InGaZnO$_{4}$ with an amorphous structure, O atom (bonded to 2 In, 1 Ga and 1 Zn; to 1 In and 2 Ga without the defect; 2.39 Å from the defect) at an O vacancy holding one H (charge -1; as H on metal; the missing O was bonded to 1 In and 2 Ga; nearest metals Ga at 1.5 Å, Zn at 1.6 Å, Zn at 2.3 Å, Ga at 2.5 Å and Ga at 3.0 Å) | r2SCAN meta-GGA (remark: such values missed their lab check; a learned potential made the glass; metals trap two of the electrons, and in HSE06 such forms are almost never as stable as charge +1) | ¹⁷O C_Q -3.59 MHz | EFG tensor asymmetry 0.13